DFT results

Within rev-vdW-DF2, Rh(C2H4)2(acac) adsorbed on Rh(111) precovered with 11.4 Al per nm² (1.57 nm² cell, acac: acetylacetonate) (remark: the surface itself rearranges; it may split as it lands; the layer has a lower arrangement that the search missed; the search may have missed a lower arrangement of the layer) is found to have a shortest Rh–Al bond length between adsorbate and surface of 2.51 Å, a shortest C–Al bond length between adsorbate and surface of 1.99 Å, a shortest O–Al bond length between adsorbate and surface of 1.83 Å, a longest rhodium-carbon bond length in the adsorbate of 2.22 Å, a maximum C–C bond distance in the adsorbate of 1.53 Å and a longest carbon-oxygen bond length in the adsorbate of 1.50 Å.